Simulation summary

With r²SCAN, we obtain for a neutral Se-on-Ag antisite (next to 3 Ag, 3 Se and 1 Te) in SrAg2SeTe in P3m1 (30-atom cell) a mean outward displacement of first-shell atoms from the defect site of 0.127 Å and a maximum host-atom displacement of 0.754 Å.

With r²SCAN, we obtain for a manganese-for-iron substitution (next to 4 Co, 4 Fe and 4 Pd) in tetragonal Fe<sub>5</sub>Co<sub>2</sub>Pd<sub>2</sub>Ni intermetallic in P4/mmm (10% Mn) an electronic DOS in a window of about ±0.4 eV centered on the Fermi energy of 0.584 states/eV per atom, a spin polarisation of the electronic states near the Fermi level of -57.47 %, a total magnetic moment per cell of 41.19 Bohr magnetons and a largest on-site spin moment of 3.765 Bohr magnetons.

With optB88-vdW, we obtain for a tantalum-for-niobium substitution in hexagonal Nb<sub>3</sub>S<sub>4</sub> (niobium sulfide) in P6<sub>3</sub>/m (1 in 12) an electronic DOS in a window of about ±0.4 eV centered on the Fermi energy of 0.445 states/eV per atom.

With r²SCAN, we obtain for the (001) surface plane of orthorhombic NbPtAu intermetallic in Cmcm (4.6 Å film) an electronic DOS in a window of about ±0.2 eV centered on the Fermi energy of 0.863 states/eV per atom.

With r2SCAN-L, we obtain for orthorhombic Sc<sub>5</sub>Rh<sub>2</sub>Au intermetallic in Fmmm an electronic DOS in a window of about ±0.4 eV centered on the Fermi energy of 0.937 states/eV per atom.

With HSE, we obtain for the (001) surface plane of cubic As1 Ir1 Te1 in P2<sub>1</sub>3 (6.2 Å film) a VBM depth below vacuum of 5.3 eV.

With GGA-PBEsol, we obtain for tetragonal Ca<sub>5</sub>Ag<sub>4</sub>Zn intermetallic in P4/mmm an atomic volume of 24 A^3/atom.

Calculations on the (11-20) surface plane of hexagonal VMoN<sub>2</sub> (vanadium molybdenum nitride) in P-6m2 (5.6 Å film) with PBEsol+DMFT yield a largest long-lived d-shell local moment in the paramagnetic state of 0.462 Bohr magnetons, a largest instantaneous d-shell moment m<sub>inst</sub> of 1.786 Bohr magnetons and a quasiparticle mass renormalization of 1.318.

Calculations on a lead-for-copper substitution in hexagonal SrCuAs (strontium copper arsenide) in P6<sub>3</sub>/mmc (1 in 8) with GGA-PBEsol yield an electronic DOS in a window of about ±0.4 eV centered on the Fermi energy of 0.256 states/eV per atom.

Calculations on a tellurium-for-selenium substitution (4-fold site) in monoclinic Bi2 O10 Se3 in C2/c (1 in 6) with PBEsol+D3(BJ) yield a computed maximum bandgap in the neighbourhood of the Fermi energy of 2.749 eV and a computed highest occupied to lowest unoccupied eigenvalue gap of 2.749 eV.

With N12, we obtain for the (001) surface of Mg2PdSn2 in I41/amd (9.8 Å film) a computed energy gap of 0.0 eV.

Calculations on a substitutional silver dopant in fcc Fe (1 in 27) with HSE yield an electronic DOS in a window of about ±0.4 eV centered on the Fermi energy of 0.599 states/eV per atom, a spin polarisation of the electronic states near the Fermi level of -54.69 %, a total magnetic moment per cell of 79.96 Bohr magnetons and a largest on-site spin moment of 3.220 Bohr magnetons.

Calculations on a (110)-oriented slab of MnPd<sub>4</sub>Cu<sub>4</sub> intermetallic (about 11 Å thick (on the ordered crystal's own axes), with Zn for the outermost Cu) with HSE yield a net magnetic moment μ of 0.5 Bohr magnetons per atom.

With GGA-PBEsol, we obtain for the (11-20) surface plane of hexagonal C2 Ge1 Ti4 Zn1 in P-6m2 (6.1 Å film) a WF of 3.3 eV.

Calculations on rhombohedral La<sub>2</sub>ZnCrO<sub>6</sub> (lanthanum zinc chromium oxide) in R-3 with r²SCAN yield a net magnetic moment μ of 0.2 Bohr magnetons per atom.

With HSE, we obtain for neutral gallium on the rhodium site in tetragonal CaRhGa<sub>3</sub> intermetallic in I4mm (25-atom cell) an electronic DOS in a window of about ±0.4 eV centered on the Fermi energy of 0.363 states/eV per atom.

Calculations on the (010) surface plane of orthorhombic LaIrAl intermetallic in Pnma (4.2 Å film) with r²SCAN yield an electronic DOS in a window of about ±0.2 eV centered on the Fermi energy of 0.596 states/eV per atom.

Calculations on tetragonal B2 Ca1 H8 in P4<sub>2</sub>/m with HLE16 yield a computed maximum bandgap in the neighbourhood of the Fermi energy of 5.689 eV and a computed highest occupied to lowest unoccupied eigenvalue gap of 5.689 eV.

With HSE, we obtain for tetragonal Pd<sub>2</sub>InO<sub>4</sub> (palladium indium oxide) in I4<sub>1</sub>/a an electronic DOS in a window of about ±0.4 eV centered on the Fermi energy of 0.109 states/eV per atom.

Calculations on a neutral gallium vacancy (next to 2 Ga and 8 Nb) in triclinic Nb<sub>10</sub>Ga<sub>3</sub>Sn<sub>3</sub> intermetallic in P1 (32-atom cell, from the pure elements) with r2SCAN+SOC (remark: doubtful: it includes the strain energy of another functional's geometry) yield a defect formation enthalpy ΔH<sub>f</sub> of 3.3 eV.

Calculations on Zr4TaC4 in I4/m with SevenNet-0 (machine-learned potential) yield a lowest zone-centre optic mode frequency (negative when imaginary) of 106.2 cm⁻¹.

With r2SCAN+D3(BJ)-ATM, we obtain for neutral cadmium on the tin site in orthorhombic Cd<sub>3</sub>ZnSn<sub>2</sub>O<sub>8</sub> (cadmium zinc tin oxide) in Imm2 (28-atom cell, from the pure elements) a defect formation enthalpy ΔH<sub>f</sub> of 4.9 eV.

With HSEsol, we obtain for the (110) surface plane of monoclinic TiV<sub>5</sub> intermetallic in C2/m (7.3 Å film) an electronic DOS in a window of about ±0.2 eV centered on the Fermi energy of 0.696 states/eV per atom.

Calculations on a neutral Ta vacancy (next to 5 Si, 4 Ta and 6 Ti) in Ti5Ta5Si6 in Amm2 (32-atom cell, from the pure elements) with SCAN+rVV10 (remark: doubtful: it includes the strain energy of another functional's geometry) yield a defect formation enthalpy ΔH<sub>f</sub> of 3.1 eV.